Calculated properties

We ran rev-vdW-DF2//r2SCAN+rVV10 on the reaction OH* + phenol → OPh* + H2O (surface group's replacement) on α-cristobalite SiO2(101) with 4.9 single silanols per nm² (1.63 nm² cell) (remark: not checked against measurements) and found that its ΔE_ads of the pre-reaction complex (negative when bound) is -0.88 eV, its reaction energy after byproduct desorption, relative to the separated reactants is -0.01 eV, its energy of reaction ΔE_r at the most favourable site studied (reactants and products both separated) is -0.12 eV, its E(adsorbed products before desorption) − E(separated reactants) is -0.38 eV and its energy cost of releasing the product molecule from the surface into the gas phase is 0.37 eV.